Simulation summary

compound & method & lattice parameter a [Å] & density ρ [g/cm^3] & average distance from each atom to its closest neighbor [Å] \\
\hline
zincblende SiGe & GGA-PBEsol & 5.557 & 3.898 & 2.406 \\